Formula; Symmetry; System; Theory; Minimum Rh–As interatomic distance in charge state +1 [Å]; off-center distance of the Rh dopant, charge state +1 [Å]; Minimum Rh–As interatomic distance in charge state 0 [Å]; off-center distance of the Rh dopant, charge state 0 [Å]; Minimum Rh–As interatomic distance in charge state -1 [Å]; off-center distance of the Rh dopant, charge state -1 [Å]
Ga7AlAs8; F-43m; Rh on Ga's site, an ordered alloy, on the 4a site with 4 As neighbours at a mean 2.46 Å; HSE06; 2.37; 0.00; 2.36; 0.12; 2.36; 0.10